| formula | space group | system | experiment | functional | E_form [eV atom⁻¹] |
|---|---|---|---|---|---|
| B4MnRe | P-6m2, hexagonal | - | - | r2SCAN | -0.34 |
| B4Sb3Zn | P1, triclinic | - | - | r2SCAN+rVV10 | 0.02 |
| AgF2MnO4Sb | P-1, triclinic | - | - | r2SCAN+U+rVV10 | -1.74 |
| HMnN | P4/nmm, tetragonal | - | - | r2SCAN+rVV10 | -0.43 |
| Nd2Cu2O5 | P42/m | - | - | r2SCAN+U | -2.41 |
| YMoSe3 | C2/m | - | - | r2SCAN | -1.34 |
| GeSc6 | P21, monoclinic | without spin polarization | - | r2SCAN | -0.28 |
| O10Pd3V2 | P42/mnm, tetragonal | - | - | r2SCAN+rVV10 | -1.40 |
| Co2MnO6Si | R3, rhombohedral | - | - | r2SCAN+U | -1.99 |
| Mn2Ni2SbTe | F-43m, cubic | - | - | r2SCAN | -0.36 |
| CaMnO4Se | P-1, triclinic | - | - | r2SCAN+U | -2.02 |
| AgCo2O4 | P2/m, monoclinic | - | - | r2SCAN+U | -0.89 |
| S5SnVY | P21/m, monoclinic | - | - | r2SCAN+rVV10 | -1.29 |
| AuOSc | P-1, triclinic | - | - | r2SCAN | -2.34 |
| O6Rh2SnZn | Cm, monoclinic | - | - | r2SCAN+rVV10 | -1.36 |
| HfNb2S2 | I4mm | - | - | MS2 | -0.98 |
| Mo2O5Si | I41/amd, tetragonal | - | - | HSE06 | -2.13 |
| As4BaHg2Mn4Sr2 | I4/mmm, tetragonal | - | - | r2SCAN | -0.84 |
| RhW2Zn | P4/nmm, tetragonal | - | - | r2SCAN | -0.19 |
| BaCu3O5Sb | P2221, orthorhombic | - | - | r2SCAN | -1.43 |
| Ca2O4Si | Fddd, orthorhombic | without spin polarization | Ca2O4Si (phase not stated): formation enthalpy -538 kcal/mol (298 K) | r2SCAN | -3.31 |
| LiNiPO4 | Cc | - | - | r2SCAN+U | -2.19 |
| Mg3P2Se2Sn | P4/mmm, tetragonal | - | - | r2SCAN+rVV10 | -0.77 |
| AgO5TiV | P-1, triclinic | - | - | r2SCAN+rVV10 | -2.42 |
| AsLa4O2 | Pnma, orthorhombic | - | - | r2SCAN+rVV10 | -2.20 |
| Ta5Si4 | Pnma | - | - | r2SCAN | -0.52 |
| Ba2La2NiAs4 | Ibam | - | - | r2SCAN | -1.26 |
| CNNb2 | P63/mmc, hexagonal | - | - | PBEsol | -0.97 |
| B6Ca | Pm-3m, cubic | - | formation enthalpy -28.6 kcal/mol (298 K) | r2SCAN | -0.48 |
| ScTa6Ge | Pmma | - | - | r2SCAN | -0.21 |
| GaO6Sc3 | Ia-3, cubic | - | - | r2SCAN+U | -3.46 |
| AgScSe5Zn3 | Pm, monoclinic | - | - | r2SCAN+rVV10 | -0.91 |